- (11-20) face of 4H-SiC, initially bare, after uptake of 18.6 Cl per square nanometre, surface area of 1.07 nm² per cell: r2SCAN+rVV10 (remark: a rebuilt layer, which a real surface needn't reach; from a provisional projection) mean ICOHP of the intact back bonds to C before the modification (lifted surface Si bonded to 3 Cl of the added atoms) -9.28 eV, mean ICOHP of the intact back bonds to C after the modification (lifted surface Si bonded to 3 Cl of the added atoms) -7.08 eV